Simulation summary

formula  space group  case  method  remark  result
Ca₂LiNSe  P4/mmm  C atom occupying a N lattice site, 1 in every 8 substituted  CAM-B3LYP  -  calculated HOMO-LUMO gap 0.000 eV; total spin magnetic moment of the cell 1 μ_B; highest spin magnetic moment among all atomic sites 0.599 μ_B
2H delafossite AlCuO₂  -  Rh atom occupying a Cu lattice site, x_Rh = 25%  r2SCAN meta-GGA  -  calculated HOMO-LUMO gap 0.000 eV; calculated largest energy gap near the Fermi level 0.219 eV
hexagonal WSi₂  P6₂22  Ti atom occupying a Si lattice site, 1 in every 18 substituted  optB86b-vdW  -  calculated HOMO-LUMO gap 0.000 eV
ZnGeO₃ ilmenite  -  Hf atom occupying a Zn lattice site, 1 in every 8 substituted  PBEsol0  -  calculated HOMO-LUMO gap 2.593 eV
Cd2HgTe3  Cm  -  DFT (PBEsol)  -  calculated HOMO-LUMO gap 0.155 eV
In3Al3PAs5  Pm  Si substituting for As (site 3 of 5), 1 in 10  DFT (PBEsol)  -  calculated HOMO-LUMO gap 0.000 eV
Sn₃ZrSe₈  P1̄  I atom occupying a Se lattice site (site 1 of 4), 1 in every 16 substituted  HSE06 hybrid DFT  -  calculated HOMO-LUMO gap 0.000 eV
MoSr₃O₆  R3̄  neutral O vacancy defect (site 1 of 2), periodic cell with 40 atoms  RS-DDH  -  calculated HOMO-LUMO gap 2.356 eV; total spin magnetic moment of the cell 2 μ_B; highest spin magnetic moment among all atomic sites 0.585 μ_B
post-perovskite MgGeO3  Cmcm  Ni substituting for Ge, 1 in 6  r2SCAN meta-GGA  -  calculated HOMO-LUMO gap 1.521 eV
AgGeAsO₅  C2/c  neutral As vacancy defect, periodic cell with 32 atoms  HSE06 hybrid DFT  -  calculated HOMO-LUMO gap 1.244 eV; total spin magnetic moment of the cell 3 μ_B; highest spin magnetic moment among all atomic sites 0.543 μ_B
Hg₂BeTe₃  P3m1  -  r²SCAN0  -  calculated HOMO-LUMO gap 1.269 eV
Ga5AlN5P  Cm  C substituting for N (site 4 of 5), 20% C  HSE06 hybrid DFT  -  calculated HOMO-LUMO gap 0.000 eV
diaboleite (H₄Pb₂CuO₄Cl₂)  -  Se atom occupying a Cl lattice site (1-fold site), 1 in every 4 substituted  MN15  -  calculated HOMO-LUMO gap 2.686 eV; total spin magnetic moment of the cell 3 μ_B; highest spin magnetic moment among all atomic sites 0.739 μ_B
GeSi₃  Pmm2  neutral Si vacancy defect (next to 1 Ge and 3 Si), periodic cell with 32 atoms  HSE06 hybrid DFT  -  calculated HOMO-LUMO gap 0.000 eV; total spin magnetic moment of the cell 1.998 μ_B; highest spin magnetic moment among all atomic sites 0.217 μ_B
Al4TiGeO10  Amm2  N substituting for O (next to 2 Al and 1 Ti), 1 in 30  DFT (PBEsol)  -  calculated HOMO-LUMO gap 0.511 eV
In₄P₂AsSb  I4̄  Se atom occupying a P lattice site (site 1 of 2), 1 in every 10 substituted  OFR2  -  calculated HOMO-LUMO gap 0.000 eV
Te  P3₁21  Ca at a substitutional site, x_Ca = 11.1%  PBEsol+D3  -  calculated HOMO-LUMO gap 0.140 eV
Cs2Hg3I8  Cm  neutral I vacancy (site 2 of 5), 26-atom cell  r²SCAN0  -  calculated HOMO-LUMO gap 1.955 eV; total spin magnetic moment of the cell 1 μ_B; highest spin magnetic moment among all atomic sites 0.293 μ_B
Cu₂K₄AsSb  Amm2  C atom occupying an As lattice site, 1 in every 4 substituted  HSE06 hybrid DFT  -  calculated HOMO-LUMO gap 0.992 eV; total spin magnetic moment of the cell 1 μ_B; highest spin magnetic moment among all atomic sites 0.333 μ_B
Zn₄CdMg₃O₈  P3m1  neutral Zn vacancy defect (site 1 of 4), periodic cell with 48 atoms  DD-RSH-CAM  doubtful: the step to a band edge, which was taken from another method's bands, may not hold here  calculated HOMO-LUMO gap 0.382 eV
In₄PAs₃  Pm  Se atom occupying a P lattice site, 1 in every 4 substituted  MS-B86bl  -  calculated HOMO-LUMO gap 0.000 eV
Ni₂Pd₂TiZr₂As₄  P1  Se atom occupying an As lattice site (7-fold site), 1 in every 12 substituted  DFT (PBEsol)  -  calculated HOMO-LUMO gap 0.000 eV
Sn₂Ca₆NF  I4/mmm  Sb atom occupying a Sn lattice site, 1 in every 6 substituted  DFT-LDA  -  calculated HOMO-LUMO gap 0.000 eV
pyrite-type PdN₂  Pa3̄  -  r²SCAN+D3(BJ)  -  calculated HOMO-LUMO gap 0.059 eV
MnSrF₅  C2/c  Co atom occupying a Mn lattice site, 1 in every 4 substituted  HSE06 hybrid DFT  not the ground state  calculated HOMO-LUMO gap 2.170 eV; total spin magnetic moment of the cell 16 μ_B; highest spin magnetic moment among all atomic sites 3.767 μ_B
AlGa₅As₂Sb₄  Pmm2  -  DFT (PBEsol)  -  calculated HOMO-LUMO gap 0.175 eV
Ba2SrPbSe4  P2/m  neutral Se vacancy (next to 3 Ba, 2 Pb and 1 Sr), 32-atom cell  evGW0@r²SCAN  -  calculated HOMO-LUMO gap 2.092 eV
skutterudite IrP3  Im-3  -  AM05  -  calculated HOMO-LUMO gap 0.000 eV
SnCuYS₃  Ama2  Hg atom occupying a Cu lattice site, 1 in every 6 substituted  r²SCAN+rVV10  -  calculated HOMO-LUMO gap 0.000 eV
SnGe₅Si₂  Amm2  C atom occupying a Si lattice site, 1 in every 8 substituted  r2SCAN meta-GGA  -  calculated HOMO-LUMO gap 0.000 eV
Ba2BiTaO6  R-3  Re substituting for Ta, 1 in 4  DFT-LDA  -  calculated HOMO-LUMO gap 0.000 eV
Ga₇P₃As₂Sb₂  Cm  N atom occupying a P lattice site (site 1 of 3), 1 in every 9 substituted  HSE06 hybrid DFT  -  calculated HOMO-LUMO gap 0.175 eV